When Ru(CO)₄ + HBr → RuHBr(CO)₄ (gas phase, oxidative addition) is calculated with ωB97X-D3(BJ), the Hirshfeld partial charge on Ru in the reaction product is 0.23 e.